Computed values

formula, symmetry, system, theory, remark, result, experiment
Pt2Mo-type VNi2, Immm, "(100)-oriented surface, 6.3 Å film", DFT-PBE, -, surface energy 2.60 J m-2, -
rhombohedral Bi, -, "(11-20)-oriented surface, 4.5 Å film", DFT (LDA), -, calculated band gap E_g 0.00 eV, "bulk Bi (R-3m): smallest direct gap = 0.01 eV (0 K, L-point gap of a semimetal, indirect band overlap)"
Ba2TaSnO6, P4/mmm, "neutral barium monovacancy (site 2 of 3), 40-atom cell, from the pure elements", DFT-PBE, doubtful: it includes the strain energy of another functional's geometry, E_form 1.55 eV, -
TiGeSi2N4O2, P1, -, DFT-PBE, -, one-third of the trace of the high-frequency dielectric tensor 4.249; static refractive index n(0) averaged over directions 2.061, -
Cs2Te, Pnma, -, DFT-PBEsol, -, ΔH_f -1.03 eV/atom, formation enthalpy = -361.42 kJ/mol (solution calorimetry)
WSiC2, R3m, "neutral silicon monovacancy, 28-atom cell", DFT-PBEsol, -, D(E) averaged from about 0.4 eV below to about 0.4 eV above E_F 0.378 states/eV per atom, -
wurtzite HgS, -, "(11-20)-oriented surface, 8.3 Å film", rSCAN, -, calculated band gap E_g 1.23 eV, "bulk HgS (α (cinnabar, hexagonal), P3121): band gap = 2.0 eV"
Nb8As5P2Se, P1, far pair, DFT-PBE, -, minimum distance between the two selenium atoms 4.822 Å, -
Al3InAsSb3, R3m, "(11-20)-oriented surface, 17.3 Å film", DFT-r2SCAN, -, surface energy 0.96 J m-2, -
InGa3As2P2, Pm, "neutral gallium antisite on the indium site (next to 4 As), 32-atom cell", DFT-PBEsol, -, average displacement of first-nearest-neighbor atoms away from the defect site -0.136 Å; largest atomic shift in the host crystal 0.156 Å, -
Co3NiH4, Pm-3m, -, DFT-PBEsol, -, "D(E) averaged from about 0.4 eV below to about 0.4 eV above E_F 0.808 states/eV per atom; near-E_F spin polarization -61.33 %; maximum local spin moment 1.048 μ_B; E_mix (ref. NiH and CoH, both Fm-3m) 35.69 meV per atom", -
Nb6AsP5, C2, "Zr substituting for Nb (site 4 of 4), 1 in 30", DFT-r2SCAN, -, substitutional energy -0.35 eV, -